When Cs2NbSeBr5 (I4mm) is calculated with r²SCAN+rVV10, the first-neighbor distance r(Nb–Se) is 2.32 Å, the first-neighbor distance r(Nb–Br) is 2.58 Å and the first-neighbor distance r(Cs–Se) is 3.75 Å.
We ran r2SCAN meta-GGA on SrCdInGa2 (I-4m2) and found that its Ga–Ga nearest-neighbor distance is 2.49 Å, its first-neighbor distance r(Cd–Ga) is 2.80 Å, its first-neighbor distance r(In–Ga) is 2.80 Å and its first-neighbor distance r(Sr–Ga) is 3.44 Å.
When CaLa2SiN (P4/mmm) is calculated with r2SCAN meta-GGA, the first-neighbor distance r(Ca–N) is 2.40 Å, the first-neighbor distance r(La–N) is 2.51 Å and the first-neighbor distance r(La–Si) is 3.47 Å.
When Co2ZnC (R-3m) is calculated with r2SCAN meta-GGA, the first-neighbor distance r(Co–C) is 1.89 Å and the first-neighbor distance r(Co–Zn) is 2.59 Å.
We ran r2SCAN meta-GGA on BaAu4Sn (Cmcm) and found that its first-neighbor distance r(Au–Sn) is 2.69 Å and its first-neighbor distance r(Ba–Au) is 3.47 Å.
When YNi (Cmcm) is calculated with r2SCAN meta-GGA, the Ni–Ni nearest-neighbor distance is 2.48 Å and the first-neighbor distance r(Y–Ni) is 2.88 Å.
When YRh2Al9 (I41/amd) is calculated with r2SCAN meta-GGA, the first-neighbor distance r(Rh–Al) is 2.58 Å and the first-neighbor distance r(Y–Al) is 3.27 Å.
We ran r²SCAN+rVV10 on BaInBi2 (C2/c) and found that its first-neighbor distance r(In–Bi) is 2.95 Å and its first-neighbor distance r(Ba–Bi) is 3.59 Å.
When Cs2LaGaCl6 (Fm-3m) is calculated with r²SCAN+rVV10, the first-neighbor distance r(La–Cl) is 2.76 Å, the first-neighbor distance r(Ga–Cl) is 2.85 Å and the first-neighbor distance r(Cs–Cl) is 3.96 Å.
When Cs2Au2ThSe4 (C2/m) is calculated with r²SCAN+rVV10, the first-neighbor distance r(Au–Se) is 2.58 Å, the first-neighbor distance r(Th–Se) is 2.97 Å and the first-neighbor distance r(Cs–Se) is 3.54 Å.
When Ca3Au4In7 (C2/m) is calculated with r2SCAN meta-GGA, the first-neighbor distance r(Au–In) is 2.72 Å and the first-neighbor distance r(Ca–Au) is 3.23 Å.
When Nb4InC2N (P-6m2) is calculated with r2SCAN meta-GGA, the first-neighbor distance r(Nb–C) is 2.15 Å, the first-neighbor distance r(Nb–N) is 2.32 Å and the first-neighbor distance r(Nb–In) is 3.07 Å.